* intermetallic Sc5Co (C2/m, No. 12), (100) surface, t_film = 10.1 Å: vdW-DF2 (remark: doubtful: it includes the strain energy of another functional's geometry) surface energy 1.00 J m-2
* ScTaCr4 (F-43m): mBEEF density of states N(E) averaged over approximately EF ± 0.4 eV 0.656 states/eV per atom
* intermetallic TiCo3Al2 (Cmmm, No. 65), neutral Ti vacancy defect, 36-atom host supercell, chemical potentials taken from the elemental phases: SevenNet-l3i5 (machine-learned potential) E_form 3.00 eV
* BaFe2P2O8 (R-3), Sn substituting for P, 25% Sn: r2SCAN+rVV10 net magnetic moment of the simulation cell (spin only) 17 μB, largest single-site spin moment (m_max) 3.776 μB
* Ta2Ru3Al (P4/mmm): r2SCAN+rVV10 atomic volume 14.8 Å3/atom
* intermetallic CaMgLa4Zn6 (I4/mmm, No. 139): DFT-LDA atomic volume 22.4 Å3/atom
* AuCoS2 (R-3m), (10-10) surface, 4.8 Å film: DFT (PBEsol) workfunction 5.57 eV
* KGaSe2 (C2/c), As substituting for Se, 1 in 16: HSE06 hybrid DFT theoretical width of the largest electronic gap close to EF 1.556 eV, theoretical HOMO-LUMO gap 1.422 eV, net magnetic moment of the simulation cell (spin only) 1 μB, largest single-site spin moment (m_max) 0.430 μB
* LaPdSb2 (P4/nmm): HISS+SOC theoretical bandgap 0.00 eV
* hafnium titanium fluoride HfTiF6 (Fm-3m, No. 225): DFT (PBEsol) density of states N(E) averaged over approximately EF ± 0.4 eV 0.447 states/eV per atom, spin polarization near the Fermi level 98.38 %, largest single-site spin moment (m_max) 1.328 μB
* Cd2STe (Pmc21), (010) surface, 22.5 Å film: r2SCAN meta-GGA surface energy 0.28 J m-2
* palladium platinum germanide Pd4Pt2Ge3 (Amm2, No. 38): HSE06 hybrid DFT atomic volume 15.1 Å3/atom